Q: What does DFT (LDA) give for Ga2S2Se (space group I41md)?
A: The average volume per atom is 23.7 Å³/atom.